Calculated properties

Within HISS, In-site P near the HfO₂/InP(001) interface with indium-terminated InP (3.6 Å into the InP from interface 1, the upper cation-terminated (001) face of InP against HfO2, at a site bonded to 4 P) (remark: one site in one model; a metastable level in HSE06; includes a wider rearrangement of the stack; its depth differs with its charge; the same calculation in HSE06 missed its lab check) is found to have a thermodynamic charge-state transition energy (+2/+1) from the valence band top of InP of 1.38 eV and a thermodynamic charge-state transition energy (+1/0) from the valence band top of InP of 1.04 eV.

Within TASK, a near-interfacial In DB backed by one O and two P in the Al₂O₃/InP(001) heterostructure (In-terminated substrate) (0.4 Å into the InP from interface 1, the upper cation-terminated (001) face of InP against Al2O3) (remark: one site in one model; the same calculation in HSE06 failed its lab check on Si and SiC) is found to have a thermodynamic charge-state transition energy (0/-1) from the valence band top of InP of 1.39 eV.